First-principles data

crystal	system	theory	remark	activation energy from the adsorbed reactant [eV]
the reaction O2* → 2 O* on Rh(111) precovered with 11.9 O per nm²	1.01 nm² cell	RPBE//rev-vdW-DF2	the reactant is unbound in this method, so this means little	0.45